Relaxed structures from a DFT study of interstitial V at the 30° Shockley partial in Si (Fd-3m)

They can include metastable forms and reference structures, such as a clean host or a free molecule. Learned potentials proposed many of the starting structures, and made any amorphous part.

The defect in the dipole's cell (Si576V, charge +1, net moment 4 μB), relaxed in r2SCAN:
577
Lattice="20.5541 -18.8822 0.9265 19.5229 18.8822 -0.7957 0 0 15.3992" pbc="T T T"
Si 11.993 9.029 -0.319
Si 27.566 9.825 -0.267
Si 16.5 5.889 -0.151
Si 25.387 6.67 -0.172
Si 25.362 9.019 -0.184
Si 14.233 9.809 -0.203
Si 14.259 12.176 -0.181
Si 16.55 3.533 -0.085
Si 23.222 3.529 -0.074
Si 23.176 5.882 -0.122
Si 18.726 6.667 -0.123
Si 18.707 9.024 -0.138
Si 20.93 9.806 -0.134
Si 20.939 12.162 -0.105
Si 23.159 12.948 -0.131
Si 16.501 12.951 -0.115
Si 23.193 15.304 -0.066
Si 21.016 2.739 -0.047
Si 16.559 15.311 -0.041
Si 18.801 16.104 -0.017
Si 12.379 -0.408 0.14
Si 18.913 -0.397 0.082
Si 14.551 0.391 0.067
Si 21.117 0.386 0.061
Si 12.422 -2.775 0.265
Si 25.757 -2.749 0.252
Si 28.087 -6.662 0.402
Si 10.286 -6.028 0.432
Si 10.283 -3.72 0.435
Si 30.326 -3.449 0.442
Si 30.323 -5.84 0.502
Si 8.048 -6.725 0.556
Si 5.877 -2.774 0.671
Si 32.597 -2.724 0.824
Si 5.952 -0.393 0.849
Si 3.787 0.408 0.94
Si 39.552 -0.41 1.067
Si 37.361 0.394 1.117
Si 4.065 2.763 1.162
Si 6.333 3.529 1.243
Si 32.815 -0.382 1.278
Si 33.147 3.568 1.345
Si 6.377 5.894 1.318
Si 33.142 5.957 1.476
Si 8.626 6.647 1.518
Si 30.883 2.832 1.615
Si 28.71 6.719 1.605
Si 28.685 9.06 1.632
Si 10.876 9.839 1.578
Si 9.185 -0.622 1.716
Si 10.95 2.695 1.68
Si 13.136 5.88 1.68
Si 26.511 5.896 1.744
Si 15.357 9.03 1.736
Si 24.341 2.74 1.849
Si 13.173 3.517 1.762
Si 26.539 3.543 1.777
Si 19.842 5.88 1.811
Si 15.367 6.668 1.758
Si 22.06 6.664 1.801
Si 22.037 9.016 1.788
Si 17.59 9.808 1.783
Si 24.253 9.799 1.75
Si 24.254 12.148 1.775
Si 17.607 12.168 1.812
Si 19.837 12.952 1.829
Si 28.82 -0.39 1.94
Si 24.476 0.386 1.937
Si 17.679 2.745 1.863
Si 19.896 3.526 1.868
Si 19.887 15.309 1.9
Si 22.112 16.106 1.883
Si 15.596 -0.397 2.041
Si 22.27 -0.403 1.977
Si 11.245 0.369 2.037
Si 17.802 0.393 2.004
Si 17.97 -16.121 2.091
Si 20.194 -15.32 2.076
Si 20.244 -12.963 2.147
Si 20.177 -3.536 2.112
Si 15.726 -2.75 2.128
Si 22.395 -2.755 2.117
Si 15.831 -12.159 2.204
Si 22.473 -12.179 2.166
Si 15.823 -9.807 2.224
Si 22.487 -9.82 2.195
Si 18.04 -9.025 2.19
Si 24.72 -9.042 2.243
Si 18.016 -6.671 2.178
Si 24.707 -6.681 2.222
Si 13.573 -5.899 2.242
Si 20.234 -5.89 2.169
Si 13.527 -3.546 2.192
Si 26.898 -3.532 2.218
Si 11.376 -9.045 2.328
Si 26.939 -5.895 2.3
Si 9.168 -2.881 2.328
Si 29.124 -2.715 2.3
Si 30.883 0.591 2.274
Si 29.201 -9.853 2.401
Si 11.373 -6.709 2.369
Si 31.45 -6.66 2.462
Si 6.942 -5.956 2.5
Si 6.961 -3.617 2.546
Si 33.699 -5.907 2.66
Si 33.743 -3.542 2.735
Si 7.255 0.366 2.697
Si 36.009 -2.772 2.815
Si 2.717 -0.408 2.859
Si 0.526 0.398 2.911
Si 36.286 -0.414 3.038
Si 34.115 0.378 3.128
Si 7.477 2.706 3.151
Si 34.205 2.754 3.305
V 32.042 4.438 3.399
Si 32.04 6.867 3.442
Si 9.747 3.433 3.536
Si 29.689 3.681 3.526
Si 9.753 5.825 3.477
Si 29.797 6.029 3.544
Si 11.993 9.029 3.532
Si 11.988 6.649 3.578
Si 14.231 9.813 3.649
Si 27.579 9.812 3.585
Si 14.317 2.738 3.728
Si 27.581 2.728 3.723
Si 16.494 5.884 3.7
Si 23.181 5.881 3.723
Si 18.721 6.665 3.728
Si 25.392 6.675 3.672
Si 18.706 9.022 3.711
Si 25.367 9.024 3.665
Si 20.93 9.807 3.715
Si 14.253 12.182 3.673
Si 20.945 12.164 3.742
Si 16.494 12.954 3.739
Si 23.167 12.95 3.716
Si 27.688 0.367 3.845
Si 21.025 2.741 3.801
Si 16.543 3.527 3.767
Si 23.232 3.528 3.775
Si 16.547 15.314 3.815
Si 23.215 15.308 3.779
Si 18.787 16.105 3.839
Si 18.956 -0.393 3.919
Si 25.51 -0.411 3.914
Si 14.438 0.388 3.949
Si 21.161 0.389 3.899
Si 21.277 -16.117 3.994
Si 16.884 -15.306 4.032
Si 23.519 -15.322 4.02
Si 19.059 -2.746 4.027
Si 12.225 -0.426 4.047
Si 16.928 -12.955 4.105
Si 23.576 -12.963 4.094
Si 19.146 -12.169 4.082
Si 19.147 -9.813 4.112
Si 21.371 -9.034 4.117
Si 21.349 -6.678 4.103
Si 16.911 -5.881 4.105
Si 23.575 -5.902 4.131
Si 16.851 -3.531 4.052
Si 23.52 -3.547 4.066
Si 12.415 -2.771 4.123
Si 25.74 -2.756 4.106
Si 25.819 -12.188 4.16
Si 25.844 -9.821 4.182
Si 12.51 -9.72 4.249
Si 14.74 -9.005 4.163
Si 14.7 -6.658 4.158
Si 28.084 -9.042 4.299
Si 28.091 -6.662 4.251
Si 10.242 -5.908 4.295
Si 30.33 -5.845 4.349
Si 10.224 -3.548 4.301
Si 30.342 -3.456 4.288
Si 8.045 -6.723 4.408
Si 5.917 -2.792 4.513
Si 6.132 -0.43 4.636
Si 32.626 -2.739 4.657
Si 3.924 0.39 4.744
Si 30.931 0.61 4.721
Si 32.983 -0.407 5.029
Si 39.492 -0.409 4.956
Si 37.298 0.394 5.021
Si 4.083 2.754 5.001
Si 6.346 3.519 5.076
Si 6.385 5.887 5.159
Si 30.935 2.862 5.373
Si 33.201 3.574 5.359
Si 33.155 5.973 5.35
Si 8.631 6.645 5.363
Si 10.875 9.84 5.429
Si 10.922 2.682 5.545
Si 13.127 5.869 5.533
Si 28.699 6.709 5.513
Si 28.687 9.051 5.5
Si 13.158 3.502 5.616
Si 26.496 5.898 5.595
Si 15.361 6.66 5.608
Si 22.061 6.663 5.647
Si 15.356 9.023 5.584
Si 22.036 9.015 5.636
Si 17.589 9.804 5.632
Si 24.251 9.797 5.6
Si 24.249 12.145 5.629
Si 28.984 -0.362 5.702
Si 17.683 2.746 5.709
Si 24.332 2.739 5.713
Si 19.899 3.528 5.715
Si 26.525 3.548 5.659
Si 19.845 5.881 5.658
Si 17.611 12.164 5.658
Si 19.841 12.951 5.675
Si 19.895 15.308 5.742
Si 22.122 16.106 5.723
Si 15.632 -0.397 5.846
Si 17.828 0.394 5.824
Si 24.439 0.386 5.836
Si 17.948 -16.119 5.947
Si 20.179 -15.319 5.931
Si 22.243 -0.405 5.857
Si 20.238 -12.961 6.003
Si 22.468 -12.174 6.019
Si 15.843 -12.15 6.041
Si 22.487 -9.815 6.046
Si 18.044 -9.022 6.043
Si 18.015 -6.669 6.034
Si 20.232 -5.891 6.022
Si 13.534 -3.549 6.042
Si 20.174 -3.536 5.966
Si 15.732 -2.75 5.97
Si 22.39 -2.757 5.972
Si 11.088 0.35 5.988
Si 15.827 -9.799 6.083
Si 24.722 -9.035 6.095
Si 24.714 -6.672 6.071
Si 13.578 -5.9 6.089
Si 26.95 -5.882 6.147
Si 26.916 -3.513 6.065
Si 29.155 -2.695 6.137
Si 11.375 -9.043 6.196
Si 11.376 -6.709 6.181
Si 29.201 -9.854 6.25
Si 31.445 -6.659 6.317
Si 9.142 -2.871 6.307
Si 6.935 -5.959 6.355
Si 6.942 -3.621 6.425
Si 33.691 -5.901 6.519
Si 33.731 -3.532 6.602
Si 35.994 -2.771 6.676
Si 2.778 -0.407 6.655
Si 0.585 0.397 6.72
Si 7.089 0.394 6.65
Si 36.159 -0.407 6.935
Si 9.14 -0.619 6.962
Si 33.946 0.398 7.049
Si 7.448 2.724 7.021
Si 34.202 2.751 7.249
Si 9.745 5.83 7.331
Si 32.016 6.719 7.284
Si 9.732 3.442 7.392
Si 29.844 3.549 7.376
Si 29.823 5.905 7.396
Si 11.984 6.649 7.428
Si 11.993 9.028 7.38
Si 27.566 9.82 7.432
Si 16.5 5.889 7.548
Si 25.381 6.67 7.527
Si 25.361 9.019 7.515
Si 14.233 9.808 7.496
Si 14.259 12.175 7.517
Si 27.844 0.415 7.639
Si 14.331 2.738 7.574
Si 27.657 2.759 7.563
Si 16.55 3.533 7.615
Si 23.221 3.529 7.631
Si 23.171 5.881 7.575
Si 18.726 6.667 7.577
Si 18.707 9.024 7.561
Si 20.93 9.805 7.566
Si 20.939 12.162 7.594
Si 23.158 12.948 7.568
Si 16.501 12.95 7.583
Si 23.193 15.304 7.633
Si 25.632 -0.4 7.734
Si 21.014 2.739 7.654
Si 16.561 15.309 7.657
Si 18.802 16.104 7.682
Si 21.287 -16.117 7.835
Si 12.379 -0.408 7.84
Si 18.912 -0.398 7.782
Si 14.551 0.391 7.767
Si 21.117 0.386 7.762
Si 16.886 -15.313 7.904
Si 23.528 -15.324 7.859
Si 23.582 -12.965 7.938
Si 19.135 -12.171 7.935
Si 16.84 -3.535 7.905
Si 23.53 -3.537 7.914
Si 19.048 -2.75 7.879
Si 16.911 -12.955 7.965
Si 25.824 -12.195 8.004
Si 19.148 -9.814 7.964
Si 25.845 -9.826 8.029
Si 14.71 -9.028 8.017
Si 21.372 -9.032 7.968
Si 14.684 -6.678 8.01
Si 21.355 -6.674 7.953
Si 16.895 -5.889 7.958
Si 23.582 -5.895 7.98
Si 12.422 -2.775 7.967
Si 25.757 -2.749 7.953
Si 12.497 -9.814 8.098
Si 28.083 -9.043 8.147
Si 28.087 -6.662 8.102
Si 10.284 -6.024 8.143
Si 10.282 -3.718 8.139
Si 30.328 -3.449 8.145
Si 30.323 -5.84 8.203
Si 8.048 -6.728 8.253
Si 5.877 -2.774 8.37
Si 32.598 -2.724 8.528
Si 5.951 -0.392 8.548
Si 3.786 0.408 8.639
Si 39.555 -0.411 8.766
Si 37.365 0.395 8.82
Si 4.063 2.763 8.86
Si 6.331 3.53 8.941
Si 32.817 -0.385 8.987
Si 6.377 5.894 9.018
Si 33.104 3.615 9.16
Si 33.137 5.952 9.186
Si 8.626 6.647 9.217
Si 30.901 2.866 9.347
Si 28.695 6.72 9.315
Si 28.687 9.057 9.331
Si 10.875 9.838 9.278
Si 9.184 -0.621 9.417
Si 10.949 2.695 9.38
Si 13.136 5.88 9.38
Si 26.502 5.895 9.44
Si 15.357 9.029 9.436
Si 13.173 3.517 9.461
Si 26.544 3.542 9.491
Si 19.842 5.881 9.511
Si 15.368 6.668 9.458
Si 22.059 6.663 9.502
Si 22.037 9.016 9.487
Si 17.59 9.808 9.483
Si 24.253 9.798 9.451
Si 24.254 12.147 9.475
Si 17.608 12.167 9.511
Si 19.837 12.951 9.528
Si 28.827 -0.384 9.645
Si 24.476 0.388 9.64
Si 17.678 2.744 9.563
Si 24.347 2.742 9.553
Si 19.896 3.526 9.569
Si 19.888 15.308 9.6
Si 22.113 16.105 9.583
Si 15.596 -0.398 9.741
Si 22.271 -0.402 9.677
Si 11.245 0.37 9.737
Si 17.801 0.392 9.704
Si 17.978 -16.119 9.802
Si 20.199 -15.32 9.779
Si 20.242 -12.963 9.849
Si 20.178 -3.535 9.812
Si 15.726 -2.752 9.828
Si 22.395 -2.754 9.818
Si 15.825 -12.153 9.905
Si 22.471 -12.179 9.866
Si 15.825 -9.804 9.93
Si 22.487 -9.819 9.896
Si 18.041 -9.023 9.892
Si 24.72 -9.042 9.943
Si 18.017 -6.671 9.879
Si 24.708 -6.68 9.922
Si 13.571 -5.902 9.944
Si 20.234 -5.889 9.869
Si 13.527 -3.549 9.892
Si 26.9 -3.53 9.919
Si 26.939 -5.893 10
Si 9.168 -2.879 10.03
Si 29.124 -2.71 10
Si 30.887 0.608 9.961
Si 29.2 -9.853 10.101
Si 11.386 -9.062 10.05
Si 11.376 -6.724 10.072
Si 31.45 -6.662 10.162
Si 6.942 -5.959 10.198
Si 6.961 -3.619 10.245
Si 33.7 -5.91 10.359
Si 33.746 -3.547 10.435
Si 7.254 0.366 10.397
Si 36.013 -2.778 10.515
Si 2.718 -0.409 10.559
Si 0.528 0.397 10.611
Si 36.292 -0.424 10.736
Si 34.127 0.376 10.829
Si 7.476 2.707 10.85
Si 34.207 2.756 11.012
Si 32.026 6.722 11.128
Si 9.747 3.433 11.236
Si 29.786 3.716 11.237
Si 9.753 5.824 11.176
Si 29.789 6.024 11.244
Si 11.993 9.029 11.231
Si 11.988 6.648 11.277
Si 14.231 9.812 11.349
Si 27.58 9.812 11.284
Si 14.317 2.737 11.428
Si 27.65 2.765 11.415
Si 16.495 5.884 11.4
Si 23.181 5.881 11.424
Si 18.722 6.665 11.428
Si 25.391 6.674 11.373
Si 18.706 9.022 11.411
Si 25.368 9.023 11.365
Si 20.93 9.806 11.415
Si 14.253 12.18 11.373
Si 20.945 12.163 11.442
Si 23.167 12.949 11.416
Si 16.496 12.951 11.439
Si 27.693 0.397 11.54
Si 21.026 2.741 11.502
Si 16.543 3.527 11.467
Si 23.234 3.527 11.477
Si 16.55 15.31 11.515
Si 23.215 15.307 11.479
Si 18.789 16.103 11.538
Si 18.955 -0.395 11.619
Si 25.522 -0.402 11.613
Si 14.438 0.387 11.648
Si 21.16 0.388 11.599
Si 21.282 -16.118 11.696
Si 16.887 -15.313 11.743
Si 23.522 -15.323 11.721
Si 19.057 -2.749 11.727
Si 12.225 -0.427 11.747
Si 16.921 -12.957 11.809
Si 23.576 -12.964 11.794
Si 19.14 -12.171 11.783
Si 19.147 -9.814 11.813
Si 21.371 -9.033 11.817
Si 21.35 -6.677 11.803
Si 16.904 -5.889 11.805
Si 23.576 -5.899 11.831
Si 16.849 -3.537 11.752
Si 23.523 -3.543 11.765
Si 12.415 -2.773 11.823
Si 25.743 -2.749 11.806
Si 25.819 -12.189 11.86
Si 12.51 -9.829 11.945
Si 25.843 -9.822 11.882
Si 14.714 -9.025 11.864
Si 14.694 -6.676 11.856
Si 28.084 -9.043 11.998
Si 28.091 -6.663 11.951
Si 10.244 -5.913 11.993
Si 30.33 -5.846 12.048
Si 10.225 -3.552 12
Si 30.342 -3.459 11.986
Si 8.046 -6.724 12.107
Si 5.918 -2.794 12.212
Si 6.132 -0.431 12.335
Si 32.626 -2.745 12.354
Si 3.925 0.39 12.444
Si 30.934 0.604 12.416
Si 32.983 -0.416 12.72
Si 39.494 -0.411 12.656
Si 37.301 0.392 12.72
Si 4.086 2.754 12.701
Si 6.347 3.519 12.776
Si 33.128 3.62 12.939
Si 6.386 5.887 12.859
Si 33.145 5.954 13.026
Si 30.934 2.858 13.06
Si 8.631 6.645 13.062
Si 10.875 9.84 13.129
Si 10.921 2.681 13.244
Si 13.127 5.869 13.233
Si 28.694 6.725 13.203
Si 28.688 9.061 13.203
Si 13.158 3.502 13.315
Si 26.541 3.546 13.338
Si 26.5 5.898 13.296
Si 15.361 6.66 13.308
Si 22.064 6.663 13.348
Si 15.356 9.023 13.284
Si 22.037 9.015 13.336
Si 17.589 9.804 13.332
Si 24.252 9.796 13.3
Si 24.25 12.145 13.33
Si 28.986 -0.364 13.39
Si 17.683 2.746 13.408
Si 24.343 2.742 13.411
Si 19.899 3.527 13.414
Si 19.846 5.881 13.359
Si 17.611 12.164 13.359
Si 19.841 12.95 13.375
Si 19.895 15.307 13.443
Si 22.123 16.106 13.423
Si 15.631 -0.399 13.546
Si 17.828 0.393 13.524
Si 24.442 0.389 13.533
Si 17.962 -16.121 13.648
Si 20.188 -15.319 13.633
Si 22.246 -0.403 13.556
Si 20.238 -12.961 13.701
Si 15.83 -12.15 13.747
Si 22.468 -12.174 13.719
Si 22.488 -9.815 13.746
Si 18.042 -9.023 13.742
Si 18.015 -6.67 13.732
Si 20.232 -5.89 13.721
Si 13.534 -3.553 13.74
Si 20.175 -3.536 13.665
Si 15.731 -2.752 13.669
Si 22.391 -2.756 13.671
Si 11.089 0.35 13.687
Si 15.826 -9.802 13.777
Si 24.722 -9.035 13.794
Si 24.714 -6.672 13.77
Si 13.576 -5.905 13.784
Si 26.949 -5.882 13.846
Si 26.916 -3.515 13.763
Si 29.152 -2.696 13.833
Si 29.201 -9.855 13.95
Si 11.387 -9.064 13.873
Si 11.38 -6.727 13.872
Si 31.445 -6.66 14.015
Si 9.142 -2.871 14.004
Si 6.935 -5.959 14.054
Si 6.943 -3.622 14.124
Si 33.691 -5.903 14.218
Si 33.731 -3.535 14.299
Si 7.09 0.394 14.35
Si 35.995 -2.773 14.374
Si 2.779 -0.407 14.355
Si 0.586 0.396 14.42
Si 36.158 -0.41 14.631
Si 9.141 -0.619 14.66
Si 33.946 0.395 14.733
Si 7.448 2.724 14.721
Si 34.191 2.754 14.808
Si 9.746 5.83 15.03
Si 32.029 6.72 14.973
Si 9.732 3.442 15.092
Si 29.847 3.559 15.055
Si 29.833 5.915 15.082
Si 11.984 6.649 15.128
Si 27.848 0.414 15.329
Si 14.331 2.738 15.274
Si 27.662 2.76 15.254
Si 25.634 -0.4 15.43
Si 21.292 -16.118 15.537
Si 16.882 -15.312 15.594
Si 23.532 -15.325 15.56
Si 23.583 -12.965 15.637
Si 19.136 -12.172 15.634
Si 16.841 -3.534 15.604
Si 23.531 -3.537 15.612
Si 19.049 -2.75 15.578
Si 16.913 -12.957 15.657
Si 25.825 -12.194 15.704
Si 19.148 -9.815 15.662
Si 25.845 -9.826 15.729
Si 14.711 -9.027 15.712
Si 21.372 -9.032 15.668
Si 14.684 -6.678 15.708
Si 21.355 -6.674 15.651
Si 16.895 -5.888 15.656
Si 23.582 -5.895 15.679
Si 12.499 -9.813 15.791
Si 28.084 -9.043 15.847
